Calculated properties

[DFT (r2SCAN)] BaVO2(AsO4) (P21/c): C46 = 8.9 GPa
[DFT (r2SCAN)] Sr2ZnSi2 (C2/m): C46 = -7.3 GPa
[DFT (r2SCAN)] Y3NiIr2In3 (P-62m): C11 = 160 GPa, C12 = 83.0 GPa, C13 = 92.5 GPa, C33 = 138 GPa, C44 = 59.8 GPa
[DFT (r2SCAN)] NdRh2Si2 (I4/mmm): C11 = 259 GPa, C12 = 129 GPa, C13 = 94.7 GPa, C33 = 218 GPa, C44 = 104 GPa, C66 = 130 GPa